First-principles data

formula & symmetry & method & static refractive index n(0) & high-frequency dielectric constant & refractive index at 589 nm & optical birefringence (λ → ∞) & double refraction for 589 nm light & optical absorption edge at 1 μm⁻¹ (direct transitions only) [eV] \\
\hline
Na3AcBi2Se6 & C2/m & r2SCAN shifted to the HSE06 gap + spin-orbit coupling & 2.94 & 8.63 & 3.86 & 0.197 & 0.549 & 2.13 \\